AM05 run on LaAsSe₃ [P2₁/m, No. 11] finished: CBM effective mass = 0.42 mₑ
PET-MAD-S 1.6 (machine-learned potential) run on Ge₃C [Cm, No. 8] finished: lowest optical phonon frequency at Γ (imaginary shown as negative) = 71.16 cm⁻¹